Calculated properties

Ta2Pt3S8 [Pbam, #55], neutral S vacancy (V_S), S-rich conditions / DFT-r2SCAN / formation energy E_f 2.33 eV
1T-Ta2CS2 [P-3m1] / vdW-DF-cx / volume per atom 15.7 Å³/atom